1. orthorhombic HfO₂ in No. 29, Si_Hf defect, defect charge +1, electron spin 1/2, point symmetry ~C1: DD-PBE0 on HSE06 geometries (remark: the electron may be partly the host's own) total hafnium spin population -0.01 electrons, total oxygen spin population 1.02 electrons, total silicon spin population -0.01 electrons
2. SiI₂CH₃* → SiICH₃* + I* on the Si-terminated tetragonal MoSi₂(112) surface: harmonic transition-state theory on RPBE//rev-vdW-DF2 lg(k_fwd/s⁻¹) at 200 °C 8.3, lg(k_fwd/s⁻¹) at 300 °C 9.0, lg(k_fwd/s⁻¹) at 400 °C 9.5, common logarithm of the rate constant of the back reaction in s⁻¹ per site, at 300 °C and unit coverages 6.4
3. one N atom replacing one O atom in amorphous In-Ga-Zn oxide (In:Ga:Zn atomic ratio 5:1:3), 4-fold O site, pre-defect distances 1.90/2.10 Å to Zn and 2.11/2.15 Å to In: DD-PBE0 (remark: a learned potential made the glass; not checked against measurements, and a related check on crystals missed; one site in one model) O vacancy filling energy relative to ½N₂ (q = 0 empty, q = -1 filled, EF at the CBM, negative if exothermic) 0.63 eV, O vacancy filling energy relative to ½N₂ (q = +2 empty, q = -1 filled, EF at the CBM, negative if exothermic) -0.09 eV
4. gas-phase reaction MoCl4(OH) → MoCl4 + OH: a collision-limit estimate on CCSD(T)//PBE0-D3(BJ) (remark: not checked against measurements) upper-bound log10 k(p→∞) at 200 °C, with k in s⁻¹ -9.8, upper-bound log10 k(p→∞) at 300 °C, with k in s⁻¹ -5.1, upper-bound log10 k(p→∞) at 400 °C, with k in s⁻¹ -1.9
5. ligand redistribution Al(CH₃)₂Cl(g) + Al(C₂H₅)₃(g) → Al(C₂H₅)(CH₃)Cl(g) + Al(C₂H₅)₂(CH₃)(g): ωB97X-D3(BJ) length of the first reactant's aluminum–carbon bond undergoing reaction 1.94 angstrom, Mayer bond order of the reacting Al-C bond in the first reactant 1.10, Hirshfeld partial charge on the Al atom of the first reactant 0.58 e, Al–C interatomic distance for the bond undergoing reaction in the second reactant 1.96 angstrom, Al-C Mayer BO (reacting bond, reactant 2) 1.03, Hirshfeld charge on Al in the second reactant 0.57 e
6. amorphous In-Zn oxide (In:Zn = 1:3), O atom (bonded to 2 In and 2 Zn; 3.39 Å from the defect) at an O vacancy holding one H (charge -1; as H on metal; the missing O was bonded to 4 Zn; nearest metals Zn at 1.3 Å, Zn at 1.7 Å, Zn at 1.7 Å, Zn at 2.8 Å and In at 3.3 Å): LAK on r2SCAN geometries (remark: such values missed their lab check; a learned potential made the glass; it may ionize in a larger cell; metals trap two of the electrons, and in HSE06 such forms are almost never as stable as charge +1; includes a lasting rearrangement of the glass) C_Q(¹⁷O) -1.21 MHz
7. gas-phase dissociative ionization e⁻ + CuEt → Cu⁺ + C2H5 + 2 e⁻: r2SCAN-D4//ωB97X-D3(BJ) (remark: not checked against measurements) 0 K thermochemical threshold energy 10.48 eV
8. reaction Ni(acac)2(g) + 4 SiH3Cl(g) → NiSi2(s) + 2 SiCl2(g) + 3 C2H2(g) + 4 CO(g) + 10 H2(g), acac: acetylacetonate: RPBE//rev-vdW-DF2 (remark: this method missed its lab check, putting depositions too far uphill) ΔEel for the reaction 13.24 eV, ΔG at 200 °C with each gas at 1 bar 2.32 eV, ΔG at 300 °C with each gas at 1 bar 0.40 eV, ΔG at 400 °C with each gas at 1 bar -1.53 eV
9. non-crystalline SiO₂ with 4.1 surface OH groups per square nanometer, reaction O-[C3H9Si]* + TaCl5 → O-TaCl4* + [C3H9Si]Cl at a full inhibitor layer of (dimethylamino)trimethylsilane (bound by SiMe3(NMe2) + H* → SiC3H9* + C2H7N; 2.8 per nm²), 1.45 nm² surface unit cell, gas-phase pressure of 10 Pa: transition-state theory on optB88-vdW//r2SCAN+rVV10 (remark: not checked against measurements; an unconfirmed saddle; one patch of a glass that a learned potential made; the slab has a lower form; with estimated vibrations) log10 of the net rate per site in s⁻¹ at 250 °C, ignoring competing reactions -7.4, log10 of the net rate per site in s⁻¹ at 400 °C, ignoring competing reactions -5.5, log10 of the net rate per site in s⁻¹ at 550 °C, ignoring competing reactions -4.2
10. transfer of one hydrogen atom from CHC* to the surface, leaving C2*, on Co/Si-terminated CoSi(100) with Si preadsorbed at an areal density of 13.7 nm⁻², periodic surface cell of 1.17 square nanometres: r2SCAN+rVV10//rev-vdW-DF2 (remark: the same calculation in rev-vdW-DF2 missed its lab check on clean surfaces' barriers; the surface itself rearranges; the layer rearranges into a higher form than its reference, and a lower one may exist; the slab's lower magnetic state isn't used) reverse reaction barrier with respect to separately adsorbed products 1.27 eV
11. cubic Mo₃Si in No. 223, Si_Mo defect: RPBE + dilute-defect thermodynamics with r2SCAN vibrations (remark: not checked against measurements) log₁₀ of the thermal-equilibrium defect concentration per lattice site at 400 °C at exact stoichiometry -11.0, log10 of the equilibrium defect concentration per lattice site at 400 °C with 0.2 at.% excess Mo -19.4, log10 of the equilibrium defect concentration per lattice site at 400 °C with 0.2 at.% excess Si -2.7
12. bixbyite In₂O₃, (C_O–N_O) defect complex, charge +3, atom: C with 1 N at 1.29 Å, 2 O at 1.33 to 1.36 Å and 1 In at 2.60 Å, part of the defect: DFT-r2SCAN ground-state partial charge on carbon from Bader analysis 1.95 e
13. the reaction HI* → H* + I* on Ru(0001): RPBE//rev-vdW-DF2 (remark: the path may rise further; only an estimate, as no saddle converged) activation energy (Ea) relative to the adsorbed reactant state 0.02 eV, ETS relative to the gas-phase reactant -0.16 eV
14. CsCl-type PbLi, DFT-r2SCAN optimised crystal structure: DFT-HSE06 (remark: the lattice has imaginary phonons at 295 K in one or more functionals) ρ₀ × λ, isotropic constant electron mean free path 8.39 ×10⁻¹⁶ Ω m²
15. one Ni atom on free-standing monolayer 1H-NbS2 with two S vacancies, one in each face and as close as they can be: r2SCAN+rVV10 on rev-vdW-DF2 geometries (remark: this method missed its lab check; noisy, as this method makes the sheet falsely magnetic) adsorption energy at the most stable site, relative to the isolated atom (positive = bound) 4.55 eV, transition-state energy for penetration relative to the free atom -3.57 eV, energy at the global minimum site vs. adatom on the pristine sheet -0.39 eV, saddle-point energy for permeation through the sheet, relative to an adatom on the pristine sheet 0.60 eV
16. gas-phase reaction cod → cyclo[CCCH2CH2CHCHCH2CH2] + H2, cod: 1,5-cyclooctadiene: CCSD(T)//PBE0-D3(BJ) (remark: not checked against measurements) enthalpy of reaction at 298 K 192.2 kJ mol⁻¹
17. a-InGaZnO (In:Ga:Zn = 3:1:2), O atom (bonded to 3 In; 3.72 Å from the defect) at interstitial H (charge -1; as H on metal; nearest metals Ga at 1.8 Å, In at 1.8 Å, Zn at 2.9 Å, In at 3.0 Å and In at 3.3 Å): DFT-r2SCAN (remark: such values missed their lab check; a learned potential made the glass; usually not the lowest form at this charge; the sign means little, as η is near 1) C_Q(¹⁷O) 3.20 MHz, quadrupolar asymmetry parameter ηQ 0.90
18. gas-phase reaction Al(N(CH3)2)2Br → Al(N(CH3)2)2 + Br: a collision-limit estimate on ωB97M-V//PBE0-D3(BJ) with Lindemann falloff (remark: not checked against measurements) log10 of the upper limit to the rate constant in s⁻¹ at 300 °C in 100 Pa of N₂ -23.5
19. AlN, Pt_Al defect, charge q = 0, 2S = 3: PBEsol (partly with r2SCAN force constants) + T-matrix (remark: not checked against measurements; leaves out scattering by the defect's spin or reorientation) phonon-scattering resonance frequency f_res 2.0 THz
20. amorphous In-Ga oxide (In:Ga = 3:1), O atom (neighbours Ga at 1.88 Å (which has 4 O), Ga at 1.94 Å (5 O), In at 2.12 Å (5 O); 2.93 Å from the defect) at an O vacancy (charge 0; the missing O was bonded to 3 In and 1 Ga; nearest metals Ga at 1.6 Å, In at 1.9 Å, In at 2.4 Å, In at 2.5 Å and In at 3.7 Å): LAK on r2SCAN geometries (remark: such values missed their lab check; a learned potential made the glass) C_Q(¹⁷O) 6.16 MHz, quadrupolar asymmetry parameter ηQ 0.40
21. gas-phase DI channel e⁻ + H₂O₂ → 2e⁻ + HO₂⁺ + H, parent molecule: hydrogen peroxide: PBE0-D3(BJ)//ωB97X-D3(BJ) 0 K thermochemical threshold energy 14.57 eV
22. coherent rutile TiO₂/ZrO₂ multilayer with periodic (001) stacking, 1 and 1 cation planes in turn, stress-free, space group Cmc21, the ideal rutile cell's axes a ≤ b: DFT (LDA) (remark: not checked against measurements) lattice constant a 4.681 angstrom, cell parameter along the b axis 4.681 angstrom, lattice parameter c 3.119 angstrom, cell volume divided by the number of formula units 34.16 Å3, maximum lattice angle deviation from 90° 1.4 deg
23. Si(100)(2×1) with two Cl atoms per dimer (one on each Si), etch step (*Si)2(*SiCl)SiCl + NH3(g) → (*Si)2(*SiCl)Si(NH2) + HCl(g) (NH3 replacing Cl), lateral cell size: 1.18 nm²: r2SCAN+rVV10 length of the newly formed Si–N bond in the product 1.71 angstrom
24. Si(OH)(OtBu)3 adsorbed on bare Cu(111), molecular adsorption, coverage 0.67 nm⁻²: r2SCAN+rVV10 substrate deformation energy E_def,sub 0.03 eV, adsorbate deformation energy 0.17 eV, interaction energy between the deformed adsorbate and the deformed surface -1.50 eV, nonlocal dispersion component of E_ads -0.88 eV
25. decomposition of surface-bound CHCH₂CH₂C to surface-bound CCH₂CH₂C and hydrogen adatom on Ir(211): harmonic transition-state theory on optB88-vdW//rev-vdW-DF2 (remark: the same calculation in rev-vdW-DF2 missed its lab check on barriers) lg(k_fwd/s⁻¹) at 200 °C 10.0, lg(k_fwd/s⁻¹) at 300 °C 10.5, lg(k_fwd/s⁻¹) at 400 °C 10.9, common logarithm of the rate constant of the back reaction in s⁻¹ per site, at 300 °C and unit coverages 5.9
26. amorphous Si₃N₄, surface groups: 4.3 NH₂/nm² + 4.3 NH/nm², reaction N-H* + Hf(MeCp)2Me(OMe) → N-Hf(MeCp)2(OMe)* + CH4 (Hf(MeCp)2Me(OMe) = methoxo(methyl)bis(methylcyclopentadienyl)hafnium) at a full inhibitor layer of acetylacetone (enol) (bound by Hacac + NH2* → C5H7O2* + NH3; 3.4 per nm²), 1.16 nm² periodic slab model: rev-vdW-DF2//r2SCAN+rVV10 (remark: not checked against measurements; from a constrained structure, not a true saddle; its edge-sharing tetrahedra may be unusually reactive; one patch of a glass that a learned potential made; the slab has a lower form) TS energy relative to separated reactants 7.18 eV, energy barrier with respect to the adsorbed state 7.90 eV, ΔETS = ETS(with inhibitor) − ETS(without inhibitor), best site on each surface 7.00 eV
27. CH₃OH* + F* → CH₃O* + HF* on Mo(110) predosed to 7.1 F per nm², periodic surface cell of 1.12 square nanometres: RPBE//rev-vdW-DF2 (remark: the layer rearranges into a higher form than its reference, and a lower one may exist; an adsorbed state may be short-lived) reverse reaction barrier with respect to separately adsorbed products 0.24 eV
28. rutile TiO₂ with 2 Y_Ti and 2 H_i per 8-f.u. cell, lowest arrangement found, stress-free, space group Ima2, the ideal rutile cell's axes a ≤ b: DFT (LDA) (remark: not checked against measurements; undoped rutile TiO2 comes out much too soft; includes local shifts around the defects) mean Ti polar displacement along the a axis 0.028 angstrom, site-averaged Ti polar displacement δb 0.028 angstrom, mean polar off-centring of titanium along the c axis 0.000 angstrom, ionic polarization calculated from formal charges 4.4 μC/cm2
29. Sb on free-standing graphene with an N_4 divacancy (N substituting rim carbons): rev-vdW-DF2 on r2SCAN+rVV10 geometries (remark: the same calculation in r2SCAN+rVV10 missed its lab check) adsorption energy at the most stable site, relative to the isolated atom (positive = bound) 3.70 eV, transition-state energy for penetration relative to the free atom -0.38 eV, energy at the global minimum site vs. adatom on the pristine sheet -3.52 eV, saddle-point energy for permeation through the sheet, relative to an adatom on the pristine sheet -0.20 eV
30. a-InGaZnO (In:Ga:Zn = 10:1:1), Ga atom (bonded to 4 O; to 5 O without the defect; 3.80 Å from the defect) at interstitial H (charge +1; as a hydroxyl; nearest metals Zn at 2.4 Å, In at 2.6 Å, Ga at 2.6 Å, In at 2.7 Å and In at 2.8 Å): HSE06 on r2SCAN geometries (remark: such values missed their lab check; a learned potential made the glass) ⁷¹Ga NMR quadrupolar coupling parameter C_Q 21.2 MHz
31. hydroxylated rutile SnO2(110), with 4.7 terminal OH and 4.7 bridging OH per nm², inhibitor layer of (dimethylamino)trimethylsilane (bound by SiMe3(NMe2) + H* → SiC3H9* + C2H7N), 1.29 nm² periodic slab model: r2SCAN+rVV10 (remark: this method missed its lab check on layers' densities and losses; this layer may not form) incremental reaction energy per molecule from 0 to 0.8 molecules per nm² -0.80 eV, incremental reaction energy per molecule from 0.8 to 1.6 molecules per nm² -0.86 eV, incremental reaction energy per molecule from 1.6 to 2.3 molecules per nm² -0.91 eV, incremental reaction energy per molecule from 2.3 to 3.1 molecules per nm² 0.36 eV
32. HF-adsorbed fluorinated β-Ga₂O₃(010) (5.8 HF nm⁻², rearranged termination with terminal and bridging F), in-plane supercell area: 1.37 nm2: r2SCAN+rVV10 (remark: a rebuilt layer, which a real surface needn't reach; from a provisional projection) ⟨ICOHP⟩ of F–Ga bonds, added F bound to 2 Ga -4.59 eV, mean ICOBI per F–Ga bond, added F with 2 Ga neighbors 0.39